crystal, symmetry, method, remark, result
La2ScMg6, "P6/mmm, No. 191", r²SCAN, -, mean net atomic charge of La from Bader analysis 0.39 e; mean net atomic charge of Sc from Bader analysis 0.45 e
Fe3Ni2Pd2, "Cmmm, No. 65", r²SCAN, -, 400–700 nm absorption cross section per volume of a sphere in water in the small-particle limit 13 μm²/μm³; 700–1350 nm absorption cross section per volume of a sphere in water in the small-particle limit 4.5 μm²/μm³
Pt2HfAl, "P6_3/mmc, No. 194", r²SCAN, -, free-carrier plasma frequency 4.25 eV; RMS Fermi velocity 5.06 ×10⁵ m/s; ρ·λ 16.1 ×10⁻¹⁶ Ω m²; minimum plasma frequency 2.73 eV; largest principal plasma frequency 4.84 eV; resistivity–mean free path product along the best axis 12.7 ×10⁻¹⁶ Ω m²
Sr2MgWN4, "Pmmn, No. 59", r2SCAN + spin-orbit coupling, -, r2SCAN Eg w/ SOC 2.08 eV
SrNiCu3, "Cmcm, No. 63", r²SCAN, -, closest Cu–Cu contact distance 2.39 Å; closest Ni–Ni contact distance 2.39 Å; Sr–Cu nearest-neighbor distance 3.01 Å
YRhP, "P-6m2, No. 187", r²SCAN, -, Rh–P nearest-neighbor distance 2.33 Å; Y–Rh nearest-neighbor distance 3.05 Å
Ca10VO4(PO4)5F2, "Pm, No. 6", r²SCAN, -, "hydrostatic pressure coefficient of the energy gap 11.6 meV/GPa; calculated bandgap volume deformation potential αV -1.05 eV; calculated direct band gap deformation potential ∂Eg,dir/∂ln V -1.09 eV; bulk modulus −V(∂P/∂V) 90.5 GPa"
KBiCd2F8, "Pmmm, No. 47", r²SCAN, -, "electron occupation of the 4d subshell per cadmium atom 10; cadmium 4d band centre (filled states only, valence band top at zero) -5.47 eV; electron occupation of the 2p subshell per fluorine atom 5.7; fluorine 2p band centre (filled states only, valence band top at zero) -2.23 eV"
Ba6N3I2Cl, "P-3m1, No. 164", r2SCAN+rVV10, -, valence-band separation Ev1 − Ev2 0.01 eV
MgMo2O2(PO4)2, P-1, r2SCAN+U, -, spacing between the uppermost valence band and the next one of like spin 0.19 eV
Zr2Pt2Zn15, R-3m, r²SCAN, -, worst-axis resistivity scaling figure of merit ρ0 × λ 24.4 ×10⁻¹⁶ Ω m²
ZrInSn, "Cmcm, No. 63", r²SCAN, "metallic, and in good metals electrons carry most of the heat", "B/G ratio 1.72; vl 4.51 km s⁻¹; shear wave velocity 2.58 km s⁻¹; vm 2.87 km s⁻¹; θD 301 K; κL,min 0.67 W m⁻¹ K⁻¹"
K2BaUTe4, "P2/m, No. 10", r2SCAN+rVV10, -, U–Te nearest-neighbor distance 3.04 Å; Ba–Te nearest-neighbor distance 3.42 Å; K–Te nearest-neighbor distance 3.43 Å
C6H4AgN3O3, P-1, r2SCAN+rVV10, -, formation energy -0.3 eV/atom
Yb3Cu4Ge4, Immm, r²SCAN, -, bulk modulus −V(∂P/∂V) 91.0 GPa
BaNpTiO6, "P-31c, No. 163", r2SCAN+U, -, principal EFG component Vzz at the Ba site -8.32 ×10²¹ V/m²; electric field gradient asymmetry η at the barium nucleus 0.00; magnitude of e²qQ/h at the Ba site 47.5 MHz; highest ν_NQR(Ba) 23.7 MHz; principal EFG component Vzz at the Ti site -0.031 ×10²¹ V/m²; electric field gradient asymmetry η at the titanium nucleus 0.00